{"formula": "Mg5VRh6", "sg": "Cmmm", "xc": "vdW-DF-C09", "remark": "doubtful: it includes the strain energy of another functional's geometry", "formation enthalpy [eV atom⁻¹]": -0.5}
{"formula": "AlPdZr2", "sg": "P4/mmm", "case": "Ta-on-Zr substitution, substituted fraction x = 1/16", "xc": "HSE06", "substitutional energy [eV]": 0.6}
{"formula": "Ir5Mo", "sg": "C2/m", "xc": "PBEsol", "electronic DOS in a window of about ±0.2 eV centered on the Fermi energy [states/eV per atom]": 0.722}
{"formula": "Rh4P4SeS3", "sg": "R3", "xc": "HSE03", "computed E_gap [eV]": 2.0}
{"formula": "Ni2PdFeN", "sg": "P4/mmm", "case": "Zn-on-Fe substitution, substituted fraction x = 1/6", "xc": "r2SCAN", "electronic DOS in a window of about ±0.4 eV centered on the Fermi energy [states/eV per atom]": 0.713, "spin polarization P close to the Fermi level [%]": -53.89, "total spin magnetic moment of the cell [μ_B]": 21.92, "maximum spin magnetic moment on a single atom [μ_B]": 3.032}
{"formula": "Cd4SSe3", "sg": "C2/m", "case": "neutral H interstitial, 32-atom cell", "xc": "r2SCAN", "greatest distance moved by any host atom [Å]": 0.349}
{"formula": "Ni4PtFe3", "sg": "R-3m", "case": "neutral Ni antisite on the Fe site, 32-atom supercell", "xc": "r2SCAN", "mean outward displacement of first-shell atoms from the defect site [Å]": -0.016, "greatest distance moved by any host atom [Å]": 0.047}
{"formula": "MnHgC4N4Se4", "sg": "P1", "xc": "r²SCAN+rVV10", "maximum spin magnetic moment on a single atom [μ_B]": 4.114}
{"formula": "CrNa2KO4", "sg": "I-42m", "case": "Rb-on-K substitution, substituted fraction x = 1/4", "xc": "r2SCAN", "length of lattice vector a [Å]": 5.751, "c-axis length [Å]": 7.224, "mean dopant-site bond length (CN = 8) [Å]": 2.980, "per-atom volume change ΔV/V_0 [%]": 1.473}
{"formula": "KTlI2", "sg": "R-3m", "case": "(11-20) surface, 9.8 Å film", "xc": "PBEsol", "computed minimum direct band gap [eV]": 2.968}
{"formula": "LiZrCuAu3", "sg": "R3m", "xc": "MS0", "formation enthalpy [eV atom⁻¹]": -0.4}
{"formula": "stannite HgCu2GeS4", "case": "(1 0 0) face, 10.9 Å thick film", "xc": "PBEsol", "E_surf [J/m²]": 0.7}
{"formula": "CuAg3", "sg": "R-3m", "case": "(11-20) face, 5.6 Å thick film", "xc": "r2SCAN", "E_surf [J/m²]": 1.1}
{"formula": "Hf3C2Sn", "sg": "P63/mmc", "xc": "r2SCAN", "electronic DOS in a window of about ±0.4 eV centered on the Fermi energy [states/eV per atom]": 0.237}
{"formula": "TaLaN2O", "sg": "Pbcm", "case": "(0 1 0) face, 11.2 Å thick film", "xc": "PBEsol", "conduction band minimum below the vacuum level [eV]": 3.7}
{"formula": "CoAuO2", "sg": "R-3m", "case": "(11-20) face, 10.0 Å thick film", "xc": "r²SCAN+rVV10", "E_surf [J/m²]": 1.7}
{"formula": "AlGaInP3", "sg": "Cc", "case": "neutral P antisite on the Al site, 36-atom supercell", "xc": "HSE06", "computed largest spacing between adjacent energy levels near the Fermi level [eV]": 0.944, "computed energy separation between the highest filled and lowest empty states [eV]": 0.763}
{"formula": "In2CuAgSe4", "sg": "I-42m", "case": "(1 0 0) face, 5.9 Å thick film", "xc": "HSE06", "conduction band minimum below the vacuum level [eV]": 4.8}
{"formula": "SnCo", "sg": "Pm-3m", "xc": "PBEsol", "length of lattice vector a [Å]": 3.104, "volumetric mass density [g cm⁻³]": 9.868, "mean nearest-neighbour distance [Å]": 2.688, "mean separation ⟨d⟩ between cobalt and its 8 closest neighbors [Å]": 2.688}
{"formula": "Al2Ag2La", "sg": "P4/nmm", "case": "(1 0 0) face, 13.2 Å thick film", "xc": "HSEsol", "electronic DOS in a window of about ±0.2 eV centered on the Fermi energy [states/eV per atom]": 0.571}
{"formula": "fluorite NpO2", "case": "(1 1 0) face, 3.8 Å thick film", "xc": "PBEsol", "E_surf [J/m²]": 1.1}
{"formula": "SnCdPb2Se4", "sg": "P2/m", "case": "neutral Sn antisite on the Cd site, 32-atom supercell", "xc": "PBE0-1/3", "computed largest spacing between adjacent energy levels near the Fermi level [eV]": 0.752, "computed energy separation between the highest filled and lowest empty states [eV]": 0.752}
{"formula": "Ag2RbCsSSe", "sg": "Pm", "xc": "HSE06", "computed E_gap [eV]": 2.6}
{"formula": "Sn2CdZnS2Cl4", "sg": "C2/m", "xc": "r2SCAN", "remark": "doubtful: it includes the strain energy of another functional's geometry", "formation enthalpy [eV atom⁻¹]": -1.0}